{"formula": "silver manganese chloride (AgMnCl3)", "sg": "R-3, #148", "xc": "r2SCAN+U", "⟨q_Bader⟩(Ag) [e]": 0.64, "⟨q_Bader⟩(Mn) [e]": 1.46, "⟨q_Bader⟩(Cl) [e]": -0.70}